crystal; space group; case; functional; remark; result
Na3As; P63cm; Na vacancy; a hydrogen-like model (on r²SCAN's band mass); a hydrogen-like estimate; "E_A − E_V 0.12 eV; deepest defect level measured from the nearest band edge 0.12 eV"
Bi2SeS2; R3m; -; hybrid DFT (HSE06); -; calculated direct gap E_g^dir 1.02 eV
Ti3RhC2; P63/mmc; -; DFT (r2SCAN); -; volume per atom 11.8 Å³ per atom
Ba3Zr2O5(O2)2; Cmc21; -; r²SCAN+rVV10; -; volume per atom 15.2 Å³ per atom